{"formula": "ordered Sc₀.₅Al₀.₅N", "sg": "P4/nmm, No. 129", "xc": "vdW-DF", "remark": "doubtful: it includes the strain energy of another functional's geometry", "formation energy per atom [eV/atom]": -1.72}
{"formula": "α-Pt₂Si", "case": "(001) biaxial strain, ε = +0.5%", "xc": "PBEsol", "strain perpendicular to the (001) plane [%]": -0.585}
{"formula": "rutile GeO2", "sg": "P42/mnm", "xc": "PBE", "lowest zone-centre optic mode frequency (negative when imaginary) [cm-1]": 183.2}
{"formula": "Ca1 Ge2 Si2", "sg": "P-3m1, No. 164", "xc": "MACE-MPA-0 (machine-learned potential)", "lowest zone-centre optic mode frequency (negative when imaginary) [cm-1]": 49.31}
{"formula": "AuCu3-type YSn₃", "xc": "PBEsol", "calculated bandgap energy [eV]": 0.00}
{"formula": "AlB2-type VB₂", "case": "at p = 15 GPa", "xc": "r2SCAN", "in-plane ρ_0 × λ (⊥ c) [10⁻¹⁶ Ω m²]": 7.658, "ρ_0λ along c [10⁻¹⁶ Ω m²]": 6.034}
{"formula": "Ti2VCN2", "sg": "P3m1", "xc": "LDA", "density of states within about 0.2 eV of the Fermi energy [states/eV per atom]": 0.444}
{"formula": "wurtzite ZnS", "case": "starting from the wurtzite structure", "xc": "Stillinger-Weber (force field)", "ΔE relative to the ZB phase [meV per atom]": 0.00}
{"formula": "ordered In₀.₅Al₀.₅N", "sg": "R-3m, No. 166", "case": "[1-100], [0001] shear strain component = +3.38%", "xc": "SCAN", "E_strained − E_unstrained [meV per atom]": 4.592, "τ [GPa]": 4.327}
{"formula": "α-GeTe", "case": "(0001) biaxial strain, ε = +1.6%", "xc": "HSE06@PBE", "calculated E_g (direct) [eV]": 1.031}
{"formula": "Ti2CuAl", "sg": "P3m1", "xc": "r²SCAN+SOC", "density of states within about 0.2 eV of the Fermi energy [states/eV per atom]": 0.527, "average band velocity magnitude at E_F [10⁵ m/s]": 2.903}
{"formula": "C2 Ti1 W1", "sg": "Pmm2, No. 25", "xc": "PBEsol", "density of states within about 0.2 eV of the Fermi energy [states/eV per atom]": 0.837, "average band velocity magnitude at E_F [10⁵ m/s]": 2.661, "Voigt–Reuss–Hill shear modulus [GPa]": 138.2, "E_VRH [GPa]": 358.3, "direction-averaged ω_p [eV]": 4.453, "directionally averaged resistivity–mean free path product [10⁻¹⁶ Ω m²]": 8.542}